Calculated properties

RPBE run on Pd diffusion along the coincidence interface of Cu(111) with N-terminated WC-type TaN(0001), matched at 4:3 surface cells, rotated by 30°, TaN strained by -0.6% and -0.6% (remark: the same calculation in r2SCAN missed its lab check; an idealized interface) finished: migration barrier of the Pd_Cu–V_Cu complex in the [-101] direction = 0.84 eV, migration barrier of the Pd_Cu–V_Cu complex in the [1-21] direction = 0.84 eV